Within r2SCAN+rVV10, against HSE06's band edges, aluminum-site zinc (ZnAl) in HgAl2Te4 (I-4) is found to have an E_C − E_D of 1.73 eV, an energy of the defect's acceptor level (E_VBM = 0) of 0.38 eV, a min(E_T − E_V, E_C − E_T) for the deepest defect level of 0.38 eV, a defect-related photoluminescence (PL) peak energy of 1.27 eV and a classical capture barrier of 1.28 eV.
Within DFT (r2SCAN), the (111) surface of Ca2Pd3Au4 (Fmmm) is found to have an E_surf of 1.12 J/m2.
Within TASK, delafossite NdCuO2 (remark: 4f levels left out) is found to have a calculated TASK lowest direct band gap minus fundamental band gap of 0.08 eV.
Within hybrid DFT (HSE06), LiSiB (P63mc) is found to have a magnetization M of 0.00 μB per atom.
Si2H2S3 (P-421c) was studied in r2SCAN+rVV10, where its shear modulus G equals 9 GPa and its modulus of elasticity equals 22 GPa.
Within DFT (r2SCAN), ScV2Al4 (I4/mmm) is found to have an E_f of -0.44 eV/atom.
Within DFT (r2SCAN), Tb4Ag4Ga2Al6H (P2) (spin-restricted) is found to have an E_f of -0.41 eV/atom.
Within DFT (r2SCAN), a LiSi2N3(110) slab (Cmc21) (atoms: as cut) is found to have an E_vac − E_VBM (semilocal DFT) of 5.45 eV and an electron affinity (semilocal DFT) of -0.30 eV.
ScIrIn5 (P4/mmm) was studied in DFT (r2SCAN), where its E_f equals -0.39 eV/atom.
Within DFT (r2SCAN), thulium stannate (Fd-3m) is found to have a K_0 of 194 GPa.
RbCuPtSe5 (P21/m) was studied in hybrid DFT (HSE06), where its calculated smallest direct band-gap energy E_g,dir equals 2.06 eV.
Within DFT (r2SCAN), Fe4Ta2O9 (P-1) is found to have an E_f of -2.12 eV/atom.
CuAsSe (Pbcn) was studied in hybrid DFT (HSE06), where its calculated smallest direct band-gap energy E_g,dir equals 0.63 eV.
ilmenite magnesium metastannate was studied in DFT (r2SCAN), where its formation energy of the most stable exchange antisite pair equals 0.72 eV.
Within r2SCAN+rVV10, a BaCdSb2(201) slab (Pnma) is found to have an E_surf of 0.65 J/m2.
Within r2SCAN+U, ZnCrP2O7 (P-1) (remark: the magnetic order is undecided) is found to have a magnetization M of 0.36 μB per atom.
Within DFT (r2SCAN), A15 Nb3Bi is found to have a D_calc of 10.56 g/cm^3, an E_hull (compound itself excluded from the hull) of -5 meV atom⁻¹, a crystal binding energy relative to isolated atoms of 5.44 eV/atom and a DOS(E_F) of 0.31 per eV per atom.
Within G₀W₀@r2SCAN, MgGa2SnN4 (Pmn21) (against: water) is found to have a calculated QP gap at the G0W0 level of 2.87 eV.
Within DFT (r2SCAN), a Ta5GaSn2(411) slab (I4/mcm) is found to have a workfunction of 4.22 eV.
Within r2SCAN+rVV10, Bi2NiO6 (P42/mnm) is found to have a D_calc of 8.51 g/cm^3, an E_hull (compound itself excluded from the hull) of 57 meV atom⁻¹ and a crystal binding energy relative to isolated atoms of 4.05 eV/atom.
The (112) surface of TaNi6Ga (P4/mmm) (no spin) was studied in DFT (r2SCAN), where its workfunction equals 5.03 eV.
Within DFT (r2SCAN), the (311) surface of La5B2N6 (C2/m) is found to have a workfunction of 1.64 eV.
Within derived from HSE06+D3, and from the study of self-trapping (r2SCAN, with the carrier's self-interaction removed), with any spin-orbit correction, orthorhombic calcium titanium oxide is found to have a calculated energy gap, corrected for any spin-orbit coupling, minus the depth of the self-trapped hole (STH) state measured from the VBM of 2.67 eV.
Pd4Au4In (I4/mmm) was studied in DFT (r2SCAN), where its magnetization M equals 0.00 μB per atom.